{"compound": "corundum (aluminum(III) oxide)", "system": "Pt interstitial, most stable geometry for each charge state", "method": "HSE", "remark": "the supercell may bias an open shell's anisotropy; not checked against measurements", "lowest principal value of the elastic dipole tensor for q = +1, E_F = E_VBM (positive = expansive) [eV]": 24.1, "intermediate principal value of the force dipole tensor (elastic dipole, positive for dilation of the crystal) in the +1 charge state, E_F at the valence band top [eV]": 31.1, "most positive principal value of the elastic dipole tensor for charge state +1, Fermi level pinned at the VBM (positive for an expansive defect) [eV]": 46.3}
{"compound": "elemental silicon (Si)", "system": "substitutional Sn atom adjacent to a substitutional C atom, most stable geometry for each charge state", "method": "DD-r2SCAN", "minimum principal component of the elastic dipole tensor for q = 0 (positive = expansive) [eV]": -8.3, "intermediate principal elastic dipole component, charge 0 (sign convention: positive = expansive) [eV]": -8.3, "largest eigenvalue of the defect force-dipole tensor at charge 0 (positive when the defect expands the lattice) [eV]": -6.2}
{"compound": "HfSiO4", "space_group": "I41/amd", "system": "P on Si's site next to a vacancy of Si, in its lowest form at each charge", "method": "DD-r2SCAN", "remark": "the supercell may bias an open shell's anisotropy; not checked against measurements", "minimum principal component of the elastic dipole tensor for q = 0 (positive = expansive) [eV]": -10.1, "intermediate principal elastic dipole component, charge 0 (sign convention: positive = expansive) [eV]": 4.0, "largest eigenvalue of the defect force-dipole tensor at charge 0 (positive when the defect expands the lattice) [eV]": 8.9}
{"compound": "aluminium nitride (AlN)", "system": "Ag-on-Al substitution, most stable geometry for each charge state", "method": "r²SCAN", "remark": "not checked against measurements", "minimum principal component of the elastic dipole tensor for q = 0 (positive = expansive) [eV]": 9.2, "intermediate principal elastic dipole component, charge 0 (sign convention: positive = expansive) [eV]": 9.9, "largest eigenvalue of the defect force-dipole tensor at charge 0 (positive when the defect expands the lattice) [eV]": 15.7}
{"compound": "cubic carbon (C)", "space_group": "Fd-3m", "system": "C vacancy adjacent to a substitutional B atom, most stable geometry for each charge state", "method": "HSE", "minimum principal component of the elastic dipole tensor for q = 0 (positive = expansive) [eV]": -2.4, "intermediate principal elastic dipole component, charge 0 (sign convention: positive = expansive) [eV]": 2.8, "largest eigenvalue of the defect force-dipole tensor at charge 0 (positive when the defect expands the lattice) [eV]": 12.7}
{"compound": "magnesium monoxide (MgO)", "system": "Zr-on-Mg substitution, most stable geometry for each charge state", "method": "DD-r2SCAN", "remark": "the supercell may bias an open shell's anisotropy; not checked against measurements", "lowest principal value of the elastic dipole tensor for q = +1, E_F = E_VBM (positive = expansive) [eV]": 8.8, "intermediate principal value of the force dipole tensor (elastic dipole, positive for dilation of the crystal) in the +1 charge state, E_F at the valence band top [eV]": 11.9, "most positive principal value of the elastic dipole tensor for charge state +1, Fermi level pinned at the VBM (positive for an expansive defect) [eV]": 11.9}
{"compound": "rutile tin(IV) oxide", "system": "Sn-site vacancy adjacent to an O-site vacancy, most stable geometry for each charge state", "method": "r²SCAN", "remark": "not checked against measurements", "lowest principal value of the elastic dipole tensor for q = -2, E_F = E_VBM (positive = expansive) [eV]": 2.6, "intermediate principal value of the force dipole tensor (elastic dipole, positive for dilation of the crystal) in the -2 charge state, E_F at the valence band top [eV]": 5.4, "most positive principal value of the elastic dipole tensor for charge state -2, Fermi level pinned at the VBM (positive for an expansive defect) [eV]": 14.6}
{"compound": "monoclinic indium gallium zinc oxide (InGaZnO4)", "space_group": "P2/m", "system": "native O interstitial adjacent to a Si-on-Ga substitution, ordered cations, ground-state configuration in each charge state", "method": "r²SCAN", "remark": "not checked against measurements", "lowest principal value of the elastic dipole tensor for q = +1, E_F = E_VBM (positive = expansive) [eV]": -1.0, "intermediate principal value of the force dipole tensor (elastic dipole, positive for dilation of the crystal) in the +1 charge state, E_F at the valence band top [eV]": 3.4, "most positive principal value of the elastic dipole tensor for charge state +1, Fermi level pinned at the VBM (positive for an expansive defect) [eV]": 13.6}
{"compound": "3C-carborundum", "space_group": "F-43m", "system": "C-site vacancy, most stable geometry for each charge state", "method": "DD-r2SCAN", "remark": "not checked against measurements", "minimum principal component of the elastic dipole tensor for q = 0 (positive = expansive) [eV]": -10.6, "intermediate principal elastic dipole component, charge 0 (sign convention: positive = expansive) [eV]": -10.6, "largest eigenvalue of the defect force-dipole tensor at charge 0 (positive when the defect expands the lattice) [eV]": 12.7}
{"compound": "gallium mononitride (GaN)", "system": "Fe interstitial, most stable geometry for each charge state", "method": "r²SCAN", "remark": "not checked against measurements", "lowest principal value of the elastic dipole tensor for q = +1, E_F = E_VBM (positive = expansive) [eV]": 11.3, "intermediate principal value of the force dipole tensor (elastic dipole, positive for dilation of the crystal) in the +1 charge state, E_F at the valence band top [eV]": 16.5, "most positive principal value of the elastic dipole tensor for charge state +1, Fermi level pinned at the VBM (positive for an expansive defect) [eV]": 16.5}
{"compound": "bixbyite In2O3", "space_group": "Ia-3", "system": "Cd on In's site, in its lowest form at each charge", "method": "DD-r2SCAN", "remark": "not checked against measurements", "lowest principal value of the elastic dipole tensor for q = -1, E_F = E_VBM (positive = expansive) [eV]": 3.8, "intermediate principal value of the force dipole tensor (elastic dipole, positive for dilation of the crystal) in the -1 charge state, E_F at the valence band top [eV]": 5.2, "most positive principal value of the elastic dipole tensor for charge state -1, Fermi level pinned at the VBM (positive for an expansive defect) [eV]": 5.3}
{"compound": "sinoite (disilicon dinitride oxide)", "system": "Ru interstitial, ground-state configuration along the migration path", "method": "GGA-PBEsol", "remark": "a rival form or path lies close; the supercell may bias an open shell's anisotropy; not checked against measurements", "lowest principal value of the elastic dipole tensor for q = +1, E_F = E_VBM (positive = expansive) [eV]": -3.8, "intermediate principal value of the force dipole tensor (elastic dipole, positive for dilation of the crystal) in the +1 charge state, E_F at the valence band top [eV]": -3.4, "most positive principal value of the elastic dipole tensor for charge state +1, Fermi level pinned at the VBM (positive for an expansive defect) [eV]": -0.4}